1. free-standing (011) slab of polar orthorhombic (Pca21) HfO2 with 8 cation layers, polar axis along c, 1 HF adsorbed on each surface per 37 Å² cell: LDA on r²SCAN+rVV10 geometries (remark: not checked against measurements; includes the effect of the field from its faces' net charge; it may have no barrier to the lower form; only metastable) excess energy per surface area (mean of both faces, relative to the crystal and free HF at 0 K) 0.809 J/m², energy relative to the bulk monoclinic (P21/c) phase and free HF at 0 K 283.0 meV per cation
2. free-standing (111) slab of polar orthorhombic (Pca21) ZrO2 with 5 cation layers, c-axis polarization, NH-for-O substitution on both sides of the slab (4 per side, cell area 46 Å²): PBEsol on r²SCAN+rVV10 geometries (remark: not checked against measurements; includes the effect of the field from its faces' net charge) excess energy per surface area (mean of both faces, relative to the crystal and free NH3 and H2O at 0 K) 2.665 J/m², energy relative to the bulk monoclinic (P21/c) phase and free NH3 and H2O at 0 K 813.4 meV per cation, energy change from the bare film (per O replaced by NH, taking up NH3 and giving off H2O, negative if favorable) 0.981 eV
3. a free-standing (001) film of 6 cation layers cut from polar orthorhombic (Pca21) Hf0.5Zr0.5O2, polar axis c, Hf and Zr in alternate planes, with 3 H2O taken up on each face per 26 Å² cell, faces named by its polarization as cut: LDA on r²SCAN+rVV10 geometries (remark: not checked against measurements; the film left that phase as it relaxed, and what it became depends on the search) excess energy per surface area (mean of both faces, relative to the crystal and free H2O at 0 K) -0.931 J/m², energy relative to the bulk monoclinic (P21/c) phase and free H2O at 0 K -212.2 meV per cation